Calculated properties

compound, symmetry, case, theory, electron affinity χ [eV]
monoclinic Sc2Te3(010) surface, "C2/m, no. 12", "top layer ScTe2, then Sc2Te2, from the bulk band edges", r2SCAN+rVV10, 4.63
monoclinic Ba2MnO3(001) surface, "C2/c, no. 15", "top layer O, then Ba, from the bulk band edges", DFT-HSE06, 0.60
monoclinic CuGaTeSe(010) surface, "Cc, no. 9", "top layer GaTeSe, then Cu, from the bulk band edges", r2SCAN+rVV10, 4.24
natisite-type Na2TiGeO5(100) surface, -, "top layer a half-occupied layer of Na, then O, from the bulk band edges", DFT-r2SCAN, 2.16
orthorhombic IOF3(001) surface, "P2_12_12_1, no. 19", "top layer F, then F and I, from the bulk band edges", r2SCAN+rVV10, 5.01
tetragonal Ba5Sb3F(001) surface, "I4/mcm, no. 140", "top layer a half-occupied layer of SbF, then 2 Ba, from the bulk band edges", DFT-HSE06, 2.64
tetragonal CuInTe2(101) surface, "I-42d, no. 122", "top layer Cu, then Te, from the bulk band edges", r2SCAN+rVV10, 4.35
GdAlO3, Imma, "(001) surface, ending in half a plane of O over O, from the bulk band edges", DFT-HSE06, 2.07
orthorhombic Ca2Al2O5(110) surface, "Ima2, no. 46", "top layer a half-occupied layer of Al, then CaO, from the bulk band edges", DFT-HSE06, -0.49
monoclinic CaBi2O4(10-1) surface, "C2/m, no. 12", "top layer O, then O and Bi, from the bulk band edges", DFT-r2SCAN, 4.09
triclinic ScSe2(010) surface, "P-1, no. 2", "top layer Se, then Se and Sc, from the bulk band edges", DFT-HSE06, 4.68
tetragonal KPb2Br5(112) surface, "I4/mcm, no. 140", "top layer a half-occupied layer of Br, then Br, from the bulk band edges", DFT-HSE06, 3.35